Crystal  Symmetry  System  Method  D(E) averaged from about 0.2 eV below to about 0.2 eV above E_F [states/eV per atom]  Degree of spin polarisation around E_F [%]
Ti2Cu3  I4/mmm  +1% biaxial strain in the (001) plane, other dimensions held  HISS  0.367  -13.59